DFT results

W<sub>3</sub>Nb<sub>4</sub>Ta (Pmna, no. 53) was studied in r2SCAN, where its absorption of a small sphere in water (400 to 700 nm) equals 12 μm²/μm³ and its absorption of a small sphere in water (700 to 1350 nm) equals 4.7 μm²/μm³.